- R-3c Ga2O3(01-12) on Pna21 MgSiN2(010): r2SCAN+rVV10 separation work 3.45 J/m², shortest interfacial contact distance 1.68 angstrom, interfacial dipole energy 0.736 eV
- rhombohedral LaAlO3(0001) grown on rhombohedral La4Ti3O12(0001): r2SCAN+rVV10 with HSE06 band edges band offset VBM(LaAlO3) − VBM(La4Ti3O12) -0.817 eV, band offset CBM(LaAlO3) − CBM(La4Ti3O12) -0.0689 eV